Simulation summary

compound	case	method	remark	thermochemical onset at 0 K [eV]
the gas-phase dissociative electron attachment e⁻ + Bi(OMe) → Bi + OCH3⁻	-	ωB97M-V//ωB97X-D3(BJ)	not checked against measurements	0.71
the gas-phase dissociative ionization e⁻ + Nb(NEt2)3 → Nb(NEt2)2 + NEt2⁺ (rearranged) + 2 e⁻	-	r2SCAN-D4//ωB97X-D3(BJ)	not checked against measurements	8.26
dissociative attachment (e + CuI → Cu⁻ + I, gas phase)	-	B2GP-PLYP-D3(BJ)//ωB97X-D3(BJ)	not checked against measurements; includes a large, rough spin-orbit shift	1.69
the gas-phase dissociative ionization e⁻ + ScCl3(OMe2) → ScCl2(OMe2)⁺ + Cl + 2 e⁻	-	ωB97M-V//ωB97X-D3(BJ)	not checked against measurements	11.22
gas-phase ion-pair formation e⁻ + MeN=CH2 → CH2NCH2⁺ + H⁻ + e⁻	parent molecule: N-methylmethanimine	PBE0-D3(BJ)//ωB97X-D3(BJ)	not checked against measurements	9.86
gas-phase dissociative electron attachment e⁻ + MeOCH2CH2OMe → CH3OCHCH2OCH3 + H⁻	parent molecule: 1,2-dimethoxyethane	CCSD(T)//ωB97X-D3(BJ)	not checked against measurements	3.30
the gas-phase dissociative ionization e⁻ + In(SiMe3)Cl2 → InCl2 + SiMe3⁺ + 2 e⁻	-	ωB97M-V//ωB97X-D3(BJ)	not checked against measurements	8.97
the gas-phase dissociative electron attachment e⁻ + GeH(NH2) → Ge(NH2)⁻ + H	-	ωB97M-V//ωB97X-D3(BJ)	not checked against measurements	2.76
the gas-phase dissociative ionization e⁻ + GaCl2(NH2) → GaCl2 + NH2⁺ + 2 e⁻	-	r2SCAN-D4//ωB97X-D3(BJ)	not checked against measurements	14.54
P(CF₃)⁻ formation through loss of neutral CF₃ in DEA to gaseous P(CF₃)₂	-	PBE0-D3(BJ)//ωB97X-D3(BJ)	not checked against measurements	0.90
gas-phase dissociative electron attachment e⁻ + Rh(OMe) → Rh⁻ + OCH3	-	r2SCAN-D4//ωB97X-D3(BJ)	not checked against measurements; an atom's spin-orbit lowering may be too small	1.51
the gas-phase dissociative electron attachment e⁻ + Hf(iPr)Cl3 → HfCl3⁻ + iPr	-	ωB97M-V//ωB97X-D3(BJ)	not checked against measurements	1.70
gas-phase dissociative ionization e⁻ + GeCl3(SMe) → GeCl3 + SMe⁺ + 2 e⁻	-	PBE0-D3(BJ)//ωB97X-D3(BJ)	not checked against measurements	12.09
gas-phase dissociative electron attachment e⁻ + Si(nPr)Cl3 → Si(nPr)Cl2 + Cl⁻	-	ωB97M-V//ωB97X-D3(BJ)	not checked against measurements	1.30
gas-phase dissociative electron attachment e⁻ + BMeBr → BMe + Br⁻	-	ωB97M-V//ωB97X-D3(BJ)	not checked against measurements	-0.11
O⁻ + NbO⁺ ion-pair channel of gas-phase NbO₂ under electron impact	-	r2SCAN-D4//ωB97X-D3(BJ)	not checked against measurements	12.62
gas-phase dissociative electron attachment e⁻ + GaH2(NEt2) → GaH2⁻ + NEt2	-	ωB97M-V//ωB97X-D3(BJ)	not checked against measurements	2.17
F⁻ + COF₂⁺ ion-pair channel of gas-phase CF₃O under electron impact	parent molecule: trifluoromethoxy radical	B2GP-PLYP-D3(BJ)//ωB97X-D3(BJ)	not checked against measurements	10.51
gas-phase dissociative electron attachment e⁻ + MoCl2(PMe3) → MoCl2⁻ + PMe3	-	B2GP-PLYP-D3(BJ)//ωB97X-D3(BJ)	not checked against measurements	-0.43
gas-phase dissociative ionization e⁻ + SnCl3(acac) → SnCl2(acac)⁺ + Cl + 2 e⁻	acac: acetylacetonato	r2SCAN-D4//ωB97X-D3(BJ)	not checked against measurements	10.15
electron-attachment-induced fragmentation of vapor-phase AlH₂ into AlH⁻ and neutral H	-	B2GP-PLYP-D3(BJ)//ωB97X-D3(BJ)	not checked against measurements	1.93
gas-phase DI channel e⁻ + ZnCl₂(C₂H₄) → 2e⁻ + ZnCl(C₂H₄)⁺ + Cl	-	PBE0-D3(BJ)//ωB97X-D3(BJ)	not checked against measurements	11.00
the gas-phase dissociative electron attachment e⁻ + Zr(NEt2) → Zr⁻ + NEt2	-	PBE0-D3(BJ)//ωB97X-D3(BJ)	not checked against measurements; a ground state's spin is unsure; an atom's spin-orbit lowering may be too small	2.85
gas-phase dissociative electron attachment e⁻ + HfMeCl3 → HfCl3⁻ + CH3	-	ωB97M-V//ωB97X-D3(BJ)	not checked against measurements	2.07
gas-phase dissociative ionization e⁻ + SeHPh → SePh⁺ + H + 2 e⁻	-	PBE0-D3(BJ)//ωB97X-D3(BJ)	not checked against measurements	11.10
gas-phase dissociative electron attachment e⁻ + Cu(NH2)(acac) → Cu(NH2) + acac⁻	acac: acetylacetonato	PBE0-D3(BJ)//ωB97X-D3(BJ)	not checked against measurements; the double hybrid and the other functionals disagree	0.63
gas-phase DI channel e⁻ + CuClBr → 2e⁻ + CuCl⁺ + Br	-	B2GP-PLYP-D3(BJ)//ωB97X-D3(BJ)	not checked against measurements	11.48
gas-phase ion-pair formation e⁻ + SiMe2(OEt)2 → SiMe(OEt)2⁺ + CH3⁻ + e⁻	-	r2SCAN-D4//ωB97X-D3(BJ)	not checked against measurements	9.72
gas-phase ion-pair formation e⁻ + SiH2(OMe2) → SiH(OMe2)⁺ + H⁻ + e⁻	-	PBE0-D3(BJ)//ωB97X-D3(BJ)	not checked against measurements	8.62
the gas-phase dissociative ionization e⁻ + ReMe → Re + CH3⁺ + 2 e⁻	-	CCSD(T)//ωB97X-D3(BJ)	not checked against measurements	11.73
gas-phase reaction e + SOCl → SCl + O⁺ + 2e	-	B2GP-PLYP-D3(BJ)//ωB97X-D3(BJ)	not checked against measurements	18.35
gas-phase dissociative electron attachment e⁻ + MeCH=NH → CH2CHNH + H⁻	parent molecule: ethanimine	PBE0-D3(BJ)//ωB97X-D3(BJ)	not checked against measurements	3.15